First-principles data

crystal & symmetry & functional & remark & result \\
\hline
BaGa4Se7 & Pc & r2SCAN and r2SCAN+rVV10 & signs depend on the cell's orientation & ions' part of the Pockels coefficient (r33) -1.69 pm/V; ions' part of the Pockels coefficient (r23) 0.98 pm/V; ions' part of the Pockels coefficient (r51) 0.74 pm/V; ions' part of the Pockels coefficient (r13) 0.71 pm/V; ions' part of the Pockels coefficient (r42) 0.66 pm/V; ions' part of the Pockels coefficient (r53) -1.03 pm/V \\
BaAg$_{2}$GeTeS$_{3}$ & P1 & r2SCAN and r2SCAN+rVV10 & signs depend on the cell's orientation & ions' part of the Pockels coefficient (r53) -7.80 pm/V; ions' part of the Pockels coefficient (r43) -5.06 pm/V; ions' part of the Pockels coefficient (r13) 3.63 pm/V; ions' part of the Pockels coefficient (r23) -2.26 pm/V; ions' part of the Pockels coefficient (r62) -2.61 pm/V; ions' part of the Pockels coefficient (r33) 2.01 pm/V \\
La₃AgSnS₇ & P6₃ & r²SCAN & signs depend on the cell's orientation & ions' part of the Pockels coefficient (r13) 1.14 pm/V; ions' part of the Pockels coefficient (r51) 0.07 pm/V; ions' part of the Pockels coefficient (r33) -0.77 pm/V; ions' part of the Pockels coefficient (r41) 0.08 pm/V \\
Sr4SnS5 & I4 & r2SCAN and r2SCAN+rVV10 & signs depend on the cell's orientation & ions' part of the Pockels coefficient (r33) -9.68 pm/V; ions' part of the Pockels coefficient (r51) -1.67 pm/V; ions' part of the Pockels coefficient (r13) -0.43 pm/V; ions' part of the Pockels coefficient (r41) 0.43 pm/V \\
Na$_{6}$PbO$_{5}$ & I4mm & r²SCAN & signs depend on the cell's orientation & ions' part of the Pockels coefficient (r33) -2.11 pm/V; ions' part of the Pockels coefficient (r13) 0.30 pm/V; ions' part of the Pockels coefficient (r51) 0.41 pm/V \\
Ru2AsP3 & Pm & r²SCAN & signs depend on the cell's orientation & ions' part of the Pockels coefficient (r11) -0.31 pm/V; ions' part of the Pockels coefficient (r21) -0.62 pm/V; ions' part of the Pockels coefficient (r33) -0.25 pm/V; ions' part of the Pockels coefficient (r31) -0.39 pm/V; ions' part of the Pockels coefficient (r62) -0.15 pm/V; ions' part of the Pockels coefficient (r13) -0.26 pm/V \\
silver tetrathiotungstate & P$\bar{4}$2m & r2SCAN and r2SCAN+rVV10 & signs depend on the cell's orientation & ions' part of the Pockels coefficient (r41) 0.13 pm/V; ions' part of the Pockels coefficient (r63) 0.36 pm/V \\
cristobalite silicon(IV) oxide & P4$_{1}$2$_{1}$2 & r²SCAN & signs depend on the cell's orientation & ions' part of the Pockels coefficient (r41) 0.04 pm/V \\
monocalcium gallate & Pna2$_{1}$ & r²SCAN & signs depend on the cell's orientation & ions' part of the Pockels coefficient (r13) 1.05 pm/V; ions' part of the Pockels coefficient (r23) 0.42 pm/V; ions' part of the Pockels coefficient (r42) 0.39 pm/V; ions' part of the Pockels coefficient (r33) 0.33 pm/V; ions' part of the Pockels coefficient (r51) 0.17 pm/V \\
La$_{3}$InS$_{6}$ & P2$_{1}$2$_{1}$2 & r²SCAN & signs depend on the cell's orientation & ions' part of the Pockels coefficient (r63) 1.14 pm/V; ions' part of the Pockels coefficient (r41) 0.04 pm/V; ions' part of the Pockels coefficient (r52) -0.01 pm/V \\
In3GaP4 & P-43m & r²SCAN & signs depend on the cell's orientation & ions' part of the Pockels coefficient (r41) 0.69 pm/V \\
Sr$_{2}$GeSe$_{2}$S$_{2}$ & Ama2 & r2SCAN and r2SCAN+rVV10 & signs depend on the cell's orientation & ions' part of the Pockels coefficient (r13) -0.77 pm/V; ions' part of the Pockels coefficient (r42) 0.19 pm/V; ions' part of the Pockels coefficient (r51) -0.30 pm/V; ions' part of the Pockels coefficient (r23) -0.26 pm/V; ions' part of the Pockels coefficient (r33) 0.19 pm/V \\
chalcopyrite copper thiogallate & - & r²SCAN & signs depend on the cell's orientation & ions' part of the Pockels coefficient (r41) -0.84 pm/V; ions' part of the Pockels coefficient (r63) -0.74 pm/V \\
ordered Mg$_{0.5}$Hg$_{0.5}$S & R3m & r²SCAN & signs depend on the cell's orientation & ions' part of the Pockels coefficient (r22) -4.95 pm/V; ions' part of the Pockels coefficient (r51) -3.14 pm/V; ions' part of the Pockels coefficient (r33) 0.33 pm/V; ions' part of the Pockels coefficient (r13) -2.69 pm/V \\
sodium tetrathioantimonate & I$\bar{4}$3m & r²SCAN & signs depend on the cell's orientation & ions' part of the Pockels coefficient (r41) -0.39 pm/V \\
neodymium aluminium borate & R32 & r²SCAN & signs depend on the cell's orientation & ions' part of the Pockels coefficient (r11) 0.67 pm/V; ions' part of the Pockels coefficient (r41) 0.09 pm/V \\
yttrium oxide nitrate hydroxide & P2$_{1}$ & r²SCAN & signs depend on the cell's orientation & ions' part of the Pockels coefficient (r52) 0.54 pm/V; ions' part of the Pockels coefficient (r63) 0.28 pm/V; ions' part of the Pockels coefficient (r43) -0.47 pm/V; ions' part of the Pockels coefficient (r61) 0.32 pm/V; ions' part of the Pockels coefficient (r41) 0.16 pm/V; ions' part of the Pockels coefficient (r12) 0.26 pm/V \\
Tl$_{4}$GeS$_{4}$ & Cc & r2SCAN and r2SCAN+rVV10 & signs depend on the cell's orientation & ions' part of the Pockels coefficient (r11) -10.0 pm/V; ions' part of the Pockels coefficient (r42) -3.07 pm/V; ions' part of the Pockels coefficient (r31) -2.86 pm/V; ions' part of the Pockels coefficient (r51) -3.00 pm/V; ions' part of the Pockels coefficient (r33) 1.70 pm/V; ions' part of the Pockels coefficient (r13) -2.40 pm/V \\
Bi$_{2}$ScInO$_{6}$ & R3 & r²SCAN & signs depend on the cell's orientation & ions' part of the Pockels coefficient (r33) 10.1 pm/V; ions' part of the Pockels coefficient (r13) 9.08 pm/V; ions' part of the Pockels coefficient (r51) 8.97 pm/V; ions' part of the Pockels coefficient (r22) 4.26 pm/V; ions' part of the Pockels coefficient (r11) -0.84 pm/V; ions' part of the Pockels coefficient (r41) -0.63 pm/V \\
Zn$_{2}$AuGaTe$_{4}$ & I$\bar{4}$2m & r2SCAN and r2SCAN+rVV10 & signs depend on the cell's orientation & ions' part of the Pockels coefficient (r41) -0.32 pm/V; ions' part of the Pockels coefficient (r63) -0.46 pm/V \\
Au3NbTe4 & P-43m & r2SCAN and r2SCAN+rVV10 & signs depend on the cell's orientation & ions' part of the Pockels coefficient (r41) -0.72 pm/V \\
Ag3PdF7 & Cm & r²SCAN & signs depend on the cell's orientation & ions' part of the Pockels coefficient (r51) 0.37 pm/V; ions' part of the Pockels coefficient (r31) 2.99 pm/V; ions' part of the Pockels coefficient (r33) 1.62 pm/V; ions' part of the Pockels coefficient (r21) 2.79 pm/V; ions' part of the Pockels coefficient (r62) 2.46 pm/V; ions' part of the Pockels coefficient (r13) 3.90 pm/V \\
ordered MgSn$_{0.5}$Si$_{0.5}$N$_{2}$ & I$\bar{4}$2m & r²SCAN & signs depend on the cell's orientation & ions' part of the Pockels coefficient (r41) -0.94 pm/V; ions' part of the Pockels coefficient (r63) -0.72 pm/V \\
FeP4 & C2221 & r²SCAN & signs depend on the cell's orientation & ions' part of the Pockels coefficient (r63) 0.49 pm/V; ions' part of the Pockels coefficient (r41) 0.09 pm/V; ions' part of the Pockels coefficient (r52) 0.11 pm/V \\
Bi3AlS6 & Cmc21 & r2SCAN and r2SCAN+rVV10 & signs depend on the cell's orientation & ions' part of the Pockels coefficient (r42) -8.43 pm/V; ions' part of the Pockels coefficient (r23) -5.22 pm/V; ions' part of the Pockels coefficient (r33) 4.39 pm/V; ions' part of the Pockels coefficient (r51) -4.33 pm/V; ions' part of the Pockels coefficient (r13) -3.59 pm/V \\
RuSbAs & Pmn2$_{1}$ & r²SCAN & signs depend on the cell's orientation & ions' part of the Pockels coefficient (r13) -0.46 pm/V; ions' part of the Pockels coefficient (r33) -0.44 pm/V; ions' part of the Pockels coefficient (r51) 0.09 pm/V; ions' part of the Pockels coefficient (r23) -0.61 pm/V; ions' part of the Pockels coefficient (r42) -0.12 pm/V \\
molybdic anhydride & Pna2$_{1}$ & r²SCAN & signs depend on the cell's orientation & ions' part of the Pockels coefficient (r33) 31.2 pm/V; ions' part of the Pockels coefficient (r13) 2.49 pm/V; ions' part of the Pockels coefficient (r23) -1.95 pm/V; ions' part of the Pockels coefficient (r42) 0.00 pm/V; ions' part of the Pockels coefficient (r51) -0.09 pm/V \\
BOF & Cm & r2SCAN and r2SCAN+rVV10 & signs depend on the cell's orientation & ions' part of the Pockels coefficient (r42) 0.65 pm/V; ions' part of the Pockels coefficient (r62) 0.66 pm/V; ions' part of the Pockels coefficient (r31) -0.13 pm/V; ions' part of the Pockels coefficient (r21) -0.03 pm/V; ions' part of the Pockels coefficient (r23) -0.13 pm/V; ions' part of the Pockels coefficient (r53) -0.04 pm/V \\
ordered Cd$_{0.75}$Zn$_{0.25}$S & P$\bar{4}$3m & r²SCAN & signs depend on the cell's orientation & ions' part of the Pockels coefficient (r41) -1.06 pm/V \\
aluminium monoxycarbide & Pna2$_{1}$ & r²SCAN & signs depend on the cell's orientation & ions' part of the Pockels coefficient (r33) 1.71 pm/V; ions' part of the Pockels coefficient (r42) -0.86 pm/V; ions' part of the Pockels coefficient (r23) -0.63 pm/V; ions' part of the Pockels coefficient (r13) -0.68 pm/V; ions' part of the Pockels coefficient (r51) -0.64 pm/V \\
CuAlSnSe4 & I-4 & r2SCAN and r2SCAN+rVV10 & signs depend on the cell's orientation & ions' part of the Pockels coefficient (r41) -1.07 pm/V; ions' part of the Pockels coefficient (r63) -0.23 pm/V; ions' part of the Pockels coefficient (r51) -0.31 pm/V; ions' part of the Pockels coefficient (r13) 0.21 pm/V \\
GeNb$_{2}$O$_{6}$ & R3 & r²SCAN & signs depend on the cell's orientation & ions' part of the Pockels coefficient (r22) 6.68 pm/V; ions' part of the Pockels coefficient (r51) -4.26 pm/V; ions' part of the Pockels coefficient (r33) 1.92 pm/V; ions' part of the Pockels coefficient (r11) -0.96 pm/V; ions' part of the Pockels coefficient (r41) 0.53 pm/V; ions' part of the Pockels coefficient (r13) 0.19 pm/V \\